Computed values

Task: estimate the r2SCAN with HSE06 band edges result for an O vacancy (VO) in SrSc2(SeO3)4 (P-1, triclinic) (site 2i at 0.15 0.65 0.9, in the growth that favours it most) (remark: further charges may be stable).
Answer: formation energy with Fermi level in mid gap 1.93 eV

Q: What does DFT-HSE06 give for a substitutional In impurity at the Zn site (InZn) in ZnPtF6 (zinc platinum fluoride) (R-3, rhombohedral) (remark: further charges may be stable)?
A: The transition level above valence band (+1/0) is 3.21 eV and the transition level below conduction band (+1/0) is 1.15 eV.

Q: What does r2SCAN+rVV10 give for Ba2YInTe5 (Cmc21)?
A: The energy of formation is -1.57 eV per atom.

Task: estimate the r2SCAN+rVV10 with HSE06 band edges result for Co on Zn's site in Zn4Te3Se (P-43m).
Answer: zero phonon line (hole capture at charge -1) 1.40 eV, relaxation energy (hole capture at charge -1) 0.15 eV, mean phonon energy (hole capture at charge -1) 18 meV, lower bound on the Huang Rhys factor (hole capture at charge -1) 8.3, classical barrier to nonradiative capture (hole capture at charge -1) 2.63 eV and emission peak if radiative (hole capture at charge -1) 1.26 eV

Q: What does DFT-r2SCAN give for the (0001) surface of CaCuP (calcium copper phosphide) (P6_3/mmc, hexagonal) (top layer a half-occupied layer of Ca, then CuP)?
A: The outer atoms move out from slab middle (Ca) is -0.33 Å.

Task: estimate the DFT-r2SCAN result for a neutral Ti vacancy (VTi) in TiPdSi (titanium palladium silicide) (Pnma, orthorhombic) (Ti-rich).
Answer: defect formation energy 3.46 eV

Q: What does DFT-r2SCAN give for a statistically disordered mixed crystal of In0.65Ga0.35TaO4 (P2/c, monoclinic)?
A: The volume is 11.6 Å³ per atom.

Task: estimate the r2SCAN+rVV10 with HSE06 band edges result for a Ca-on-Li antisite (CaLi) in LiCaYBr6 (lithium calcium yttrium bromide) (P-31c, trigonal) (remark: further charges may be stable).
Answer: transition level above valence band (+1/0) 4.17 eV and transition level below conduction band (+1/0) 1.05 eV

Q: What does PBE0 give for the Al–Sr complex (AlHf–SrHf) in o-hafnium(IV) oxide (Pca2_1, orthorhombic) (remark: the host may rearrange around Al_Hf–Sr_Hf(+3))?
A: The metastable transition level above valence band (+3/+2) is 0.83 eV.

Q: What does DFT-HSE06 give for a La-on-Ti antisite (LaTi) in lanthanum dititanate (La2Ti2O7) (P2_1, monoclinic) (site 2a at 0.47 0.09 0.38)?
A: The transition level above valence band (+1/-1) is 1.66 eV and the transition level below conduction band (+1/-1) is 2.91 eV.

Q: What does DFT-HSE06 give for the (001) surface of Ru-In compound RuIn3 (P4_2/mnm, tetragonal) (top layer a half-occupied layer of In, then In, from the bulk band edges)?
A: The ionization potential is 3.98 eV.

Q: What does RPA+ on HSE06's orbitals give for Na migration by the interstitial mechanism in Si2N2O (orthorhombic, charge +1) (remark: this method missed its lab check)?
A: The migration barrier (along [0 0 1]) is 0.56 eV.

Q: What does r2SCAN with HSE06 band edges give for a substitutional Sb impurity at the Sn site (SbSn) in SrSn(PO4)2 (C2/c, monoclinic)?
A: The zero phonon line (hole capture at charge -1) is 3.36 eV, the relaxation energy (hole capture at charge -1) is 1.46 eV, the mean phonon energy (hole capture at charge -1) is 69 meV, the classical barrier to nonradiative capture (hole capture at charge -1) is 0.62 eV, the emission peak if radiative (hole capture at charge -1) is 1.90 eV and the emission width at 300 K (hole capture at charge -1) is 0.80 eV.

Q: What does r2SCAN+rVV10 with HSE06 band edges give for a substitutional Pr impurity at the Sn site (PrSn) in Zr3Sn2Se8 (zirconium tin selenide) (C2/m, monoclinic) (in the growth that favours it most)?
A: The formation energy with Fermi level in mid gap is -0.01 eV.

Task: estimate the DFT-HSE06 result for the P–Ti complex (PSi–TiSi) in 4H-carborundum.
Answer: binding energy (positive if they attract) (P_Si(+1) + Ti_Si(0) → P_Si–Ti_Si(+1)) 0.03 eV and binding energy (positive if they attract) (P_Si(+1) + Ti_Si(-1) → P_Si–Ti_Si(0)) 0.60 eV

Task: estimate the DFT-r2SCAN result for the (021) surface of GdBiO4 (gadolinium bismuth oxide) (C2/c, monoclinic) (top layer a half-occupied layer of O, then O, a half-occupied layer of O and O).
Answer: outer atoms move out from slab middle (O) -1.10 Å

Q: What does DFT-r2SCAN give for the L21 Ni2TaGa(111) surface (top layer a half-occupied layer of Ga, then Ni)?
A: The work function is 4.88 eV.

Task: estimate the DFT-HSE06 result for a Sb self-interstitial (Sb_i) in chalcostibite copper antimony disulphide (remark: further charges may be stable).
Answer: transition level above valence band (+3/+1) 0.50 eV, transition level below conduction band (+3/+1) 1.12 eV, transition level above valence band (+1/-1) 0.85 eV and transition level below conduction band (+1/-1) 0.76 eV

Q: What does DD-RSH-CAM give for Ag vacancy in AgCdInS3 (Cm)?
A: The transition level above valence band (+1/-1) is 0.48 eV and the transition level below conduction band (+1/-1) is 1.24 eV.

Q: What does DFT-HSE06 give for the Ag2AlBSe4(101) surface (I-4, tetragonal) (top layer Se, then B, from the bulk band edges)?
A: The ionization potential is 6.28 eV.

Task: estimate the r2SCAN+rVV10 result for the (10-12) surface of La2PtAs2 (lanthanum platinum arsenide) (P6_3/mmc, hexagonal) (top layer La, then a half-occupied layer of Pt and As).
Answer: tensile surface stress averaged over directions 0.1 N/m

Q: What does r2SCAN+rVV10 with HSE06 band edges give for a S self-interstitial (S_i) in strontium thioindate (SrIn2S4) (Fddd, orthorhombic) (in the growth that favours it most)?
A: The formation energy with Fermi level at valence band top (charge +4) is -0.27 eV, the formation energy with Fermi level at valence band top (charge +3) is -0.68 eV, the formation energy with Fermi level at valence band top (charge +2) is -0.80 eV, the formation energy with Fermi level at valence band top (charge +1) is -0.03 eV, the formation energy with Fermi level at valence band top (charge 0) is 0.81 eV and the formation energy with Fermi level at valence band top (charge -1) is 3.26 eV.

Q: What does DFT-r2SCAN give for the (10-1) surface of AgHgVO4 (C2) (ending in O over O, from the bulk band edges)?
A: The electron affinity is 5.04 eV.

Q: What does PBE0 give for the N–P complex (NO–PSi) in zircon-type ZrSiO4 (remark: N_O–P_Si(+5) may not be converged; the host may rearrange around N_O–P_Si(+5); the host may rearrange around N_O(+4))?
A: The binding energy (positive if they attract) (N_O(+4) + P_Si(+1) → N_O–P_Si(+5)) is -1.85 eV.